{"compound": "IrRh6Co7", "space_group": "P3m1", "system": "Cu substituting for Co (site 7 of 7), 4.76% Cu", "method": "r2SCAN", "density of states within about 0.4 eV of the Fermi level [states/eV per atom]": 1.001, "spin polarisation near the Fermi level [%]": -18.41, "net spin moment of the cell [μB]": 49.48, "largest spin moment on one atom [μB]": 2.100}
{"compound": "SiO2", "space_group": "No. 12", "system": "As(O) (site 8 of 8), 1 out of 24", "method": "r2SCAN+D3(BJ)", "remark": "doubtful", "calculated widest gap near the Fermi level [eV]": 2.700, "experiment": "undoped SiO2 (amorphous, fused silica): band gap 9.0 eV (298 K)"}
{"compound": "Ni2ZrHf2Si3", "space_group": "No. 12", "method": "HSE06", "density of states within about 0.4 eV of the Fermi level [states/eV per atom]": 0.362}
{"compound": "Zr2BiLiO6", "space_group": "No. 146", "method": "MACE-MPA-0 (machine-learned potential)", "shear modulus (Hill average) [GPa]": 34.52, "Young's modulus (Hill average) [GPa]": 90.80, "elastic constant C11 [GPa]": 149.4, "elastic constant C12 [GPa]": 59.38, "elastic constant C13 [GPa]": 40.58, "elastic constant C33 [GPa]": 157.9}
{"compound": "Zn3SSe2(010)", "space_group": "No. 9", "system": "film thickness 17.6 Å", "method": "HSE06", "electron affinity [eV]": 3.6}
{"compound": "HfZrAu2Ge4", "space_group": "P4mm", "system": "neutral Zr vacancy, 32-atom cell, from the pure elements", "method": "r2SCAN", "formation energy [eV]": 3.6}
{"compound": "Sc2S3", "space_group": "C2/c", "system": "(010) surface, 5.4 Å film", "method": "WC", "calculated smallest direct gap [eV]": 1.805, "experiment": "bulk Sc2S3 (Fddd): band gap 2.8 eV"}
{"compound": "Ti2TaNbC4", "space_group": "Pmmm", "system": "neutral Ta-on-Ti antisite, 32-atom cell", "method": "r2SCAN+SOC", "density of states within about 0.4 eV of the Fermi level [states/eV per atom]": 0.274}
{"compound": "ScOBr", "system": "Zr(Sc) in a sheet, 1 out of 8", "method": "HSEsol", "calculated widest gap near the Fermi level [eV]": 3.333, "calculated gap between filled and empty levels [eV]": 1.206, "net spin moment of the cell [μB]": 1, "largest spin moment on one atom [μB]": 0.449}
{"compound": "Nb2Zr2C3(11-20)", "space_group": "No. 166", "system": "film thickness 8.0 Å", "method": "v2-sregTM", "density of states within about 0.2 eV of the Fermi level [states/eV per atom]": 0.632}
{"compound": "Nb2TaSc3C6(010)", "space_group": "No. 12", "system": "film thickness 9.5 Å", "method": "r2SCAN", "density of states within about 0.2 eV of the Fermi level [states/eV per atom]": 0.183}
{"compound": "Ag4BaAs2(001)", "space_group": "No. 136", "system": "film thickness 8.6 Å", "method": "vdW-DF2", "density of states within about 0.2 eV of the Fermi level [states/eV per atom]": 0.252}
{"compound": "SnGaMg6", "space_group": "No. 123", "method": "r2SCAN", "lattice constant a [Å]": 4.385, "lattice constant c [Å]": 8.788}
{"compound": "Pt2Se3Te", "space_group": "P1", "system": "neutral Pt vacancy (next to 3 Se and 3 Te), 36-atom cell, from the pure elements", "method": "rVV10", "formation energy [eV]": 2.0}
{"compound": "Zn2RuZr3", "space_group": "No. 164", "system": "Zn(Ru)⁰, 36-atom supercell, elemental reference states", "method": "BLYP", "remark": "doubtful: it includes the strain energy of another functional's geometry", "formation energy [eV]": 0.5}
{"compound": "ordered FeGe0.5Si0.5(110)", "space_group": "No. 123", "system": "film thickness 5.9 Å", "method": "r2SCAN", "remark": "doubtful", "surface energy [J/m2]": 1.2}